Co5RhIr4 (P-1) by DFT (r2SCAN) => mean Bader basin volume (Co) 9.6 Å³, mean Bader basin volume (Rh) 14.3 Å³, mean Bader basin volume (Ir) 16.0 Å³
HfCo6Zn6 (Immm) by DFT (r2SCAN) => mean Bader basin volume (Hf) 14.4 Å³, mean Bader basin volume (Co) 12.5 Å³, mean Bader basin volume (Zn) 13.3 Å³
Fe7PtN2 (Fm-3m) by DFT (r2SCAN) => mean Bader basin volume (Fe) 10.7 Å³, mean Bader basin volume (Pt) 19.9 Å³, mean Bader basin volume (N) 8.4 Å³
BSeF (R3m) by r2SCAN+rVV10 => mean Bader basin volume (B) 4.7 Å³, mean Bader basin volume (Se) 26.1 Å³, mean Bader basin volume (F) 16.7 Å³